(2×2)-O/Ru(0001) (0.25 ML, hcp hollow), C atom (bonded to 3 H and C; one of 3 alike) of intact adsorbed NEt3, coverage = 0.99/nm2 | RPBE ΔSCF on r²SCAN+rVV10 geometries (remark: not checked against measurements; the hole is probably overscreened in this small cell) | core-level C 1s binding-energy shift (relative to C bonded to 3 H and C in gaseous NEt3, after adding the adsorbate-free surface's work function) -0.20 eV
vacant O site in low-density amorphous InGaZnO4 (mass density 5.24 g/cm³), E_F at CBM, ½O2 as reference state, 168-atom structure no. 6 | DFT-r2SCAN (remark: a learned potential made the glass; not checked against measurements) | defect formation energy at the lowest-energy site, q = 0 2.77 eV
amorphous SiO2 with 4.1 OH per 100 Å² of surface, reaction O-H* + SiH(NMe2)3 → O-SiH(NMe2)2* + HNMe2 (SiH(NMe2)3 = tris(dimethylamino)silane) at a full inhibitor layer of (dimethylamino)trimethylsilane (bound by SiMe3(NMe2) + H* → SiC3H9* + C2H7N; 2.8 per nm²), less one molecule per cell,, lateral cell area: 1.45 nm² | r²SCAN+rVV10 (remark: not checked against measurements; one patch of a glass that a learned potential made; the slab has a lower form) | overall reaction energy, separated reactants to separated products -0.89 eV
gas-phase reaction Sr(thd)2 → Sr(thd) + thd, thd: 2,2,6,6-tetramethyl-3,5-heptanedionato | ωB97M-V//PBE0-D3(BJ) (remark: not checked against measurements) | bond dissociation enthalpy at 298 K 502.3 kJ/mol | reaction Gibbs free energy at 298 K and 1 bar 436 kJ/mol | reaction Gibbs free energy at 500 K and 1 bar 388 kJ/mol | reaction Gibbs free energy at 700 K and 1 bar 340 kJ/mol
hydroxylated monoclinic HfO2(-111) surface (2.3 terminal OH/nm², 2.3 bridging OH/nm²), surface O atom (bonded to H and Hf, and to Hf of the adsorbate; donating an H bond to Br; 0.1 Å above the adsorbate-free surface's top heavy atom) beside reacted HfBr4 (split into Br3Hf (on Hf and O) and Br (on Hf)), coverage = 0.76/nm2 | PBEsol ΔSCF on r²SCAN+rVV10 geometries (remark: its lab check passed, but had no case like this; other products may be lower) | O 1s BE (vs. E_vac of the adsorbate-free surface, one-point calibration to experiment) 536.68 eV | O 1s chemical shift referenced to the substrate's own O 1s line 1.33 eV
Cu2O(100) with 5.6 bridging OH/nm² (model of native copper oxide), reaction [C5H7O2]* + HfCl4 → Cl* + [C5H7O2]HfCl3* at a full inhibitor layer of acetylacetone (enol) (bound by Hacac + OH* → C5H7O2* + H2O; 2.8 per nm²), 1.43 nm² periodic slab, gas held at 10 Pa | transition-state theory on rev-vdW-DF2//r²SCAN+rVV10 (remark: not checked against measurements; a product has no bond to the surface, and might desorb; from a constrained structure, not a true saddle; other bonds change too; with estimated vibrations) | lg(k_rev/s⁻¹), T = 250 °C 0.8
clean (100)-oriented TiN surface, C atom (bonded to 3 H and C) of intact adsorbed BuSH, coverage = 0.86/nm2 | RPBE ΔSCF on r²SCAN+rVV10 geometries (remark: its lab check passed, but had no case like this; the hole is probably overscreened in this small cell) | binding energy of the C 1s photoemission line (zero at the Fermi level, calibrated using one measured line) 286.16 eV
monoclinic ZrO2 (P21/c), Ge on Zr's site, charge -1, spin 1/2, about C1 symmetry, nucleus: O with 3 Zr at 2.08 to 2.19 Å, 2.57 Å from the atom with the most spin | r²SCAN on HSE06 geometries (remark: this charge is never the stable one; in a test radical the isotropic part was over 25% off the all-electron value) | ¹⁷O hyperfine coupling (A_xx + A_yy + A_zz)/3 -33.8 MHz | ¹⁷O anisotropic HFCC A_aniso (A∥ = A_iso + 2A_aniso) -4.96 MHz
monoclinic gallium sesquioxide, C substituting for O (C_O), O site with 3 Ga ligands, mean bond length 1.91 Å, net spin moment 1 μB when the charge is +3 and 0 μB when it is +2, metastable geometry at charge +3 | HISS (remark: it has rearranged away from the named sites; one charge is never the lowest (negative U); such values missed their lab check) | vertical emission energy for radiative capture of an electron by the defect in charge state +3 1.47 eV | vertical absorption energy for exciting an electron from the defect at charge +2 to the conduction band 4.60 eV
amorphous In-Ga-Zn oxide (In:Ga:Zn = 4:2:3), O atom (bonded to 3 In; 3.19 Å from the defect) at interstitial H (charge -1; as a hydroxyl; nearest metals In at 2.6 Å, In at 2.7 Å, In at 2.8 Å, In at 2.8 Å and Zn at 3.1 Å) | HSE06 on r²SCAN geometries (remark: such values missed their lab check; a learned potential made the glass; it may ionize in a larger cell; metals trap two of the electrons, and in HSE06 such forms are almost never as stable as charge +1; includes a lasting rearrangement of the glass; the sign means little, as η is near 1) | C_Q(¹⁷O) 4.08 MHz